{"formula": "elementary step COOH* + * → CO2* + H* on Mo(321)", "xc": "r2SCAN+rVV10//rev-vdW-DF2", "remark": "not checked against measurements", "reaction energy (each species adsorbed separately) [eV]": -1.33}
{"formula": "bond-breaking step RuO4* → RuO3* + O* on oxygen-precovered ruthenium (0001), 5.9 O nm⁻²", "case": "1.02 nm² cell", "xc": "harmonic transition-state theory on r2SCAN+rVV10//rev-vdW-DF2", "remark": "the same calculation in rev-vdW-DF2 missed its lab check on clean surfaces' barriers; no saddle was found on the path; may be too fast, as any rise to the separated fragments isn't counted", "log10 of the reaction probability per collision from the gas (300 °C, if the layer doesn't block it)": 0.0}
{"formula": "gaseous c-C4F6", "case": "name: hexafluorocyclobutene", "xc": "ωB97X-D3(BJ)", "shortest C-F bond length [Å]": 1.309, "longest C-F bond length [Å]": 1.346, "shortest C-C bond length [Å]": 1.334, "longest C-C bond length [Å]": 1.571}
{"formula": "NiPdTe", "sg": "Pnma, no. 62", "case": "r2SCAN structure, axes b < c < a", "xc": "HSE06", "mean Fermi velocity [×10⁵ m/s]": 5.68}
{"formula": "SiH3SiHSiH3* → SiH3SiH* + SiH3* on the Si-terminated (10-11) surface of hexagonal MoSi2", "xc": "rev-vdW-DF2", "remark": "a lower path, on which other bonds change too, may exist; the barrier may be far too high, as the path may not begin at the reactant's lowest pose", "Si-Si distance in the transition state (breaking bond) [Å]": 2.72, "magnitude of the transition state's imaginary frequency (rigid slab) [cm-1]": 86, "net Bader charge on the adsorbate in the transition state [e]": 0.02, "zero-point correction to the forward barrier [eV]": 0.01}
{"formula": "a Si dangling bond (backed by three C) with added H near the interface of Al2O3 on 4H-SiC(0001)", "case": "0.9 Å into the 4H-SiC from interface 1, the Si face, (0001), of 4H-SiC against Al2O3", "xc": "r²SCAN", "remark": "one site in one model; this method missed its lab check", "Si-H bond length (charge state 0) [Å]": 1.493, "harmonic Si-H stretch wavenumber (charge state 0) [cm-1]": 2154, "anharmonic Si-H stretch wavenumber (charge state 0) [cm-1]": 2085, "harmonic Si-D stretch wavenumber (charge state 0) [cm-1]": 1550, "anharmonic Si-D stretch wavenumber (charge state 0) [cm-1]": 1514}
{"formula": "NH2/NH-terminated amorphous Si3N4 (4.3 NH2/nm², 4.3 NH/nm²)", "case": "PH3 adsorbed, 1.16 nm² cell, gas at 10 Pa", "xc": "transition-state theory on ωB97M-V//r2SCAN+rVV10", "remark": "not checked against measurements; one patch of a glass that a learned potential made; the slab has a lower form", "log10 of the equilibrium fractional coverage by the intact molecule, ignoring reactions (250 °C)": -7.9}
{"formula": "a-InGaZnO4 (low density, 5.53 g/cc)", "case": "O atom (neighbours Ga at 1.86 Å (which has 4 O), Ga at 1.89 Å (3 O), Zn at 2.11 Å (3 O), Zn at 2.11 Å (4 O); 3.13 Å from the defect) at an O vacancy holding one H (charge -1; as H on metal; the missing O was bonded to 3 In and 1 Ga; nearest metals Ga at 1.9 Å, In at 2.6 Å, In at 2.7 Å, In at 3.1 Å and Ga at 3.2 Å)", "xc": "r²SCAN", "remark": "not checked against measurements; a learned potential made the glass; metals trap two of the electrons, and in HSE06 such forms are almost never as stable as charge +1; includes a lasting rearrangement of the glass; without the cell's charged background, about 0.2 eV higher per unit of positive charge; with the core hole its sign may differ", "initial-state O 1s binding-energy shift (relative to its element's mean in the defect-free film) [eV]": 0.58, "initial-state O 1s binding-energy shift (relative to the same atom without the defect) [eV]": 0.42}
{"formula": "reaction TiI4* + AlI2* → AlI3* + TiI3* on the Al-terminated Al3Ti(110) surface", "xc": "rev-vdW-DF2", "remark": "this method missed its lab check; close to its periodic image, so may depend on the cell's size; further bonds break past the saddle", "activation barrier from the separately adsorbed reactants [eV]": 0.22}
{"formula": "InSb", "case": "Sn_In, with the pure elements as reservoirs", "xc": "rev-vdW-DF2 with HSE06 band edges", "remark": "an unsure finite-size correction; not checked against measurements", "formation energy with Fermi level in mid gap [eV]": 0.17, "most stable charge with Fermi level in mid gap [e]": 1}
{"formula": "SiO2(101) (α-cristobalite, 4.9 single silanols/nm²)", "case": "band of the umbrella of CH3 bonded to C (mixed with the wag of CH2 bonded to C and N; 3 modes per cell) at the reacting site after the step O-H* + Hf(NEtMe)4 → O-Hf(NEtMe)3* + HNEtMe, 1.6 nm² cell", "xc": "rev-vdW-DF2", "remark": "such values missed their lab check in r2SCAN+rVV10; the product may have lower forms", "harmonic wavenumber (intensity-weighted mean) [cm-1]": 1353}
{"formula": "zinc blende BP", "sg": "F-43m, no. 216", "case": "Cl_i, with the pure elements as reservoirs", "xc": "rev-vdW-DF2 with HSE06 band edges", "remark": "a lower state may be missing; not checked against measurements", "formation energy with Fermi level in mid gap [eV]": 7.19, "most stable charge with Fermi level in mid gap [e]": 1}
{"formula": "short-circuited VN(111)/HfO2(111)/VN(111) capacitor with a ferroelectric Pca2_1 film and V-terminated electrodes", "case": "6 cation planes thick, rock-salt VN strained to fit the film, abrupt single-domain model, polarization counted from cubic fluorite, at the interface that the polarization points away from", "xc": "r2SCAN+rVV10", "remark": "not checked against measurements; the electrode is strained by up to 7.3%; an electrode reconstructed", "distance from the film's outermost cations to the electrode's first plane [Å]": 2.65, "buckling of the electrode's first plane [Å]": 0.31, "Bader charge of the nearer half of the electrode [e/nm²]": 4.00, "mean Bader charge of the film's outermost O [e]": -1.38, "greatest height of the film's O beyond its outermost cations [Å]": 1.25}
{"formula": "two-atom system of uncharged Ru and Te in free space", "case": "lowest electronic state found, spin-unrestricted", "xc": "scalar-relativistic ωB97M-V", "remark": "unlike r2SCAN's", "net number of unpaired spins (1.4 Å apart)": 2}
{"formula": "C2_ads → 2 C_ads on NiAl(110) (Al/Ni-term.)", "xc": "RPBE//rev-vdW-DF2", "remark": "a much lower path may exist", "activation barrier from the adsorbed reactant [eV]": 2.13}
{"formula": "product complex of the gas-phase ligand exchange WOCl4 + Al(N(CH3)2)3 → WO(N(CH3)2)Cl3 + Al(N(CH3)2)2Cl", "case": "singlet", "xc": "PBE0-D3(BJ)//ωB97X-D3(BJ)", "remark": "not checked against measurements", "enthalpy at 298 K relative to the separated reactants [kJ/mol]": -179.2}
{"formula": "surface reaction CH2CCH_ads → CH2C_ads + CH_ads over Ir(111)", "xc": "rev-vdW-DF2", "remark": "not checked against measurements", "reaction energy (each species adsorbed separately) [eV]": -0.63}
{"formula": "amorphous Ta2O5 with 4.7 OH per nm²", "case": "reaction O-H* + Ru(tmm)(CO)3 → O-Ru(CO)3(tmm·H)* (Ru(tmm)(CO)3 = tricarbonyl(trimethylenemethane)ruthenium) at a full inhibitor layer of bis(dimethylamino)dimethylsilane (bound by SiMe2(NMe2)2 + H* → SiC4H12N* + C2H7N; 3.1 per nm²), less one molecule per cell,, 1.27 nm² cell", "xc": "optB88-vdW//r2SCAN+rVV10", "remark": "not checked against measurements; one patch of a glass that a learned potential made; the slab has a lower form", "reaction energy (from the separated reactants to the adsorbed products) [eV]": -0.47}
{"formula": "a regular Si-O bond near the interface of amorphous SiO2 on amorphous InGaZnO4", "case": "0.1 Å into the amorphous InGaZnO4 from interface 2, total charge 0, reaction: Si-O + H2O → Si-OH + H-O", "xc": "r2SCAN+rVV10 + transition-state theory with a kT/h prefactor", "remark": "one path at one site in one model; not checked against measurements", "log10 of the zero-point-corrected forward rate per second (at 125 °C)": -5.9, "log10 of the zero-point-corrected forward rate per second (at 400 °C)": 2.0}
{"formula": "Cu", "sg": "Fm-3m", "case": "cleavage on the (100) plane, cut between atomic planes 1.79 Å apart", "xc": "PBEsol on rescaled r2SCAN geometries", "remark": "not checked against measurements", "relaxed work of separation (both faces together, in the 1×1 cell) [J/m²]": 3.65, "rigid work of separation (both faces together, unrelaxed) [J/m²]": 3.68, "peak traction (in rigid separation, estimated at r2SCAN's peak opening) [GPa]": 24.9}
{"formula": "W substituting for Zr at the 180° domain wall on (010) in ferroelectric orthorhombic (Pca2_1) ZrO2", "case": "with the tetragonal pattern reversed and the polar layers in register, which is locally Pbca, charge +2, defect at (0, 0, 0) of the non-polar parent's cell, one defect per 54 Å² of wall", "xc": "PBEsol on r2SCAN+rVV10 geometries", "remark": "not checked against measurements; uncorrected for its images' field, which can attract the wall", "binding energy to the wall (positive if they attract) [eV]": -0.010, "size of its energy difference between the two domains [eV]": 0.002}
{"formula": "slab model of the orthorhombic Pca21 Hf0.5Zr0.5O2 (111) surface (free-standing, 5 cation layers)", "case": "polar axis c, Hf and Zr in alternate planes, with 1 × (F⁻ added on the positive face and H⁺ added on the negative face) per 45 Å² cell", "xc": "r2SCAN on r2SCAN+rVV10 geometries", "remark": "not checked against measurements", "surface energy (mean of both faces, relative to the crystal and free HF at 0 K) [J/m2]": 0.92, "energy relative to the bulk monoclinic (P21/c) phase and free HF at 0 K [meV per cation]": 315.4, "energy of the crystal that it was cut from relative to the bulk monoclinic (P21/c) phase [meV per cation]": 54.6, "energy change from the bare film (per pair of charges put on the faces, taking up HF, negative if favorable) [eV]": -2.793}
{"formula": "2H-MoTe2", "sg": "P63/mmc", "case": "interstitial Al", "xc": "DD-RSH-CAM", "remark": "a lower state may be missing; a further charge may be stable; a charge may not be stable; this method missed its lab check", "highest stable charge [e]": 2}
{"formula": "Cs2AgAuCl6", "sg": "Fm-3m, no. 225", "case": "r2SCAN structure", "xc": "r2SCAN with spin–orbit coupling + Boltzmann transport with a constant mean free path", "remark": "not checked against measurements; without dispersion, so weakly bound layers or chains may lie too far apart", "transverse orbital magnetoresistance Δρ/ρ (averaged over three axes, with field times mean free path at 100 T nm) [%]": 2.3, "transverse orbital magnetoresistance Δρ/ρ (averaged over three axes, with field times mean free path at 1000 T nm) [%]": 46, "longitudinal orbital magnetoresistance Δρ/ρ (averaged over three axes, with field times mean free path at 100 T nm) [%]": 0.52, "longitudinal orbital magnetoresistance Δρ/ρ (averaged over three axes, with field times mean free path at 1000 T nm) [%]": 8.2}